{"formula": "InGaZnO4 with an amorphous structure", "case": "O atom (bonded to 1 Ga and 2 Zn; 3.74 Å from the defect) at an O vacancy (charge 0; the missing O was bonded to 1 Ga and 2 Zn; nearest metals Zn at 1.8 Å, Zn at 2.4 Å, Ga at 3.5 Å, Zn at 3.6 Å and Zn at 3.6 Å)", "xc": "LAK on r2SCAN geometries", "remark": "such values missed their lab check; a learned potential made the glass; it may ionize in a larger cell; includes a lasting rearrangement of the glass", "electric quadrupole coupling constant C_Q of the O-17 nucleus [MHz]": -3.77}